DFT results

[DD-PBE0 on HSE06 geometries] 4H-silicon carbide in P63mc, nitrogen–fluorine complex (N_C–F_C), 4H polytype, charge +1, spin 1/2, on the hexagonal site of C and the quasi-cubic site of C, about C1 symmetry, nucleus: Si with 3 C at 1.87 to 1.99 Å, 3.11 Å from the atom with the most spin (remark: this charge is never the stable one; rough, as it's sensitive to the k-mesh; the isotropic part lacks core polarization): isotropic ²⁹Si hyperfine coupling a = 37.1 MHz, axial ²⁹Si hyperfine coupling b (A∥ = a + 2b) = -4.60 MHz
[PBEsol] wurtzite-structure ZnO containing 16.7 at.% lithium and 16.7 at.% indium relative to total cations, stress-free, Zn32Li8In8O48 SQS supercell, one configuration (remark: not checked against measurements): lattice constant a = 3.285 Å, lattice constant c = 5.174 Å
[r²SCAN+rVV10//rev-vdW-DF2] reaction Ru(cymene)(chd)(g) → Ru(s) + 21/2 C(s) + 11/2 CH4(g), chd: 1,3-cyclohexadiene, cymene: p-cymene (remark: this method missed its lab check, putting depositions too far uphill): electronic reaction energy = -5.69 eV, reaction free energy with each gas at 1 bar (200 °C) = -8.79 eV, reaction free energy with each gas at 1 bar (300 °C) = -9.35 eV, reaction free energy with each gas at 1 bar (400 °C) = -9.90 eV
[HSE06 on r²SCAN geometries] amorphous phase of In-Ga-Zn-O with 1:1:2 cation stoichiometry, Ga atom (bonded to 4 O; 3.05 Å from the defect) at an O vacancy (charge 0; the missing O was bonded to 2 In and 2 Zn; nearest metals Zn at 1.7 Å, In at 2.2 Å, In at 2.6 Å, Zn at 3.0 Å and Ga at 3.1 Å) (remark: such values missed their lab check; a learned potential made the glass): quadrupole coupling C_Q of ⁷¹Ga = 12.2 MHz